Calculated properties

r²SCAN+D3(BJ)-ATM gives a Br substitutional on S (Br_S) (site 2 of 3) in wurtz-stannite MgCu2SiS4 (1 out of 16) a theoretical largest eigenvalue gap in the neighborhood of the Fermi level of 1.001 eV and a theoretical HOMO-LUMO energy gap ΔEHL of 1.001 eV. In the lab, undoped MgCu2SiS4 (orthorhombic, Pmn21) shows a band gap of 3.2 eV.
r²SCAN predicts that Ca9In3N2 (space group P-3m1) has an a of 7.069 Å and a lattice parameter c of 8.693 Å.
HSE gives a neutral Sn vacancy in LiZrRhSn (space group F-43m) (32-atom cell, from the pure elements) (remark: doubtful: it includes the strain energy of another functional's geometry) a defect formation energy of 5.33 eV.
r²SCAN+SOC gives As substituting for Sb in Cu3SbS4 (space group Pmn21) (1 in 4) (remark: doubtful: it includes the strain energy of another functional's geometry) a substitution energy of 0.20 eV.